Ba3Mg3In2Ga (P-62m), +1% biaxial strain in the (11-20) plane by SevenNet-0 (machine-learned potential) => ΔE vs. the undeformed cell 0.576 meV atom⁻¹, average of the two in-plane principal stresses (tension taken as positive) 0.286 GPa
FePtNi14 (Amm2), (100)-plane biaxial strain: -0.75% by EAM (force field) => ΔE vs. the undeformed cell 1.556 meV atom⁻¹, average of the two in-plane principal stresses (tension taken as positive) -3.061 GPa
Hf6TiMnPd4 (I4mm), strained +4.5% in shear between [110] and [001] by PET-OMat-S (machine-learned potential) (remark: not the ground state) => ΔE vs. the undeformed cell 6.978 meV atom⁻¹, shear stress component 2.735 GPa
cubic KMnCl3, under biaxial strain of -3% in the (111) plane, other dimensions fixed by DFT-HSE06 (remark: doubtful: two programs disagree under PBEsol) => ΔE vs. the undeformed cell 12.29 meV atom⁻¹
BiSbTe3, two-dimensional (2D) nanosheet, uniaxial strain εxx = +1%, x ∥ shortest lattice vector by PET-OMat-S (machine-learned potential) => ΔE vs. the undeformed cell 0.467 meV atom⁻¹, uniaxial membrane stress (negative in compression) 0.450 N/m
Ag6GeSO8 (I41/amd), (001)-plane biaxial strain: +0.5% by DFT-PBEsol => ΔE vs. the undeformed cell 0.101 meV atom⁻¹, average of the two in-plane principal stresses (tension taken as positive) 0.429 GPa
Sn4GeSiC2 (Pm), [100] axis strained uniaxially by +4.5% by SevenNet-l3i5 (machine-learned potential) => ΔE vs. the undeformed cell 7.678 meV atom⁻¹, uniaxial stress (tension positive) 2.296 GPa
In5GaAl2N2P6 (Cm), [001] axis strained uniaxially by -1% by DFT-PBEsol => ΔE vs. the undeformed cell 0.589 meV atom⁻¹, uniaxial stress (tension positive) -0.832 GPa
Y7Ni2TeSe (Imm2), +1% uniaxial strain along [001], other dimensions held by DFT-PBEsol => ΔE vs. the undeformed cell 0.756 meV atom⁻¹, uniaxial stress (tension positive) 0.921 GPa
C4Cl3CoO4Si (R3), +1.5% strain along the [11-20] axis, no transverse cell relaxation by CHGNet 0.3.0+D3(BJ) (machine-learned potential) => ΔE vs. the undeformed cell 0.086 meV atom⁻¹, uniaxial stress (tension positive) 0.143 GPa
Mg5PdIn2 (I4/mmm), (001)-plane biaxial strain: -0.5% by CHGNet 0.3.0 (machine-learned potential) => ΔE vs. the undeformed cell 0.057 meV atom⁻¹, average of the two in-plane principal stresses (tension taken as positive) -0.091 GPa
Zn7S3Se4 (Imm2), (001)-plane biaxial strain: +1% by MACE-MPA-0+D3(BJ) (machine-learned potential) => ΔE vs. the undeformed cell 0.918 meV atom⁻¹, average of the two in-plane principal stresses (tension taken as positive) 0.680 GPa